With r²SCAN+rVV10, we obtain for the reaction O-H* + SiH3(NiPr2) → O-SiH3* + HNiPr2 (first ligand exchange) on hydroxylated HfO2(-111) (monoclinic) with 2.3 terminal OH, 2.3 bridging OH and 2.3 H2O per square nanometre (in-plane supercell area 1.31 nm²) a transition-state interatomic distance of the H–N bond made in the reaction of 1.35 Å, a transition-state interatomic distance of the Si–O bond made in the reaction of 2.59 Å, a d(O–H) at the TS (bond cleaved) of 1.17 Å, a d(Si–N) at the TS (bond cleaved) of 1.86 Å and a lower bound on the imaginary frequency of the transition state of 795 1/cm.
Calculations on the reaction Al-O-H* + Zr(NMe2)4 → Al-O-Zr(NMe2)3* + HNMe2 (next cycle's ligand exchange; following O-H* + AlMe3 → O-AlMe2* + CH4 and then O-AlMe2* + H2O → O-AlMe(OH)* + CH4 and then O-AlMe(OH)* + H2O → O-Al(OH)2* + CH4; the grafted Al is bonded to one O and one OH of the surface) on low-cristobalite SiO2(101) carrying 4.9 single (Q³) SiOH groups per 100 Å² (A_cell = 1.63 nm²) with RPBE//r²SCAN+rVV10 (remark: r2SCAN+rVV10 missed its lab check on barriers; a lower path may exist; other bonds change too; the starting surface has a lower form) yield an E_act (adsorbed reactants → TS) of 0.58 eV, a TS energy relative to isolated reactants of 0.03 eV, a reverse energy barrier from the product state before desorption of 1.10 eV and an effective activation barrier E_eff (maximum height of any state above any preceding state, desorption included) of 0.75 eV.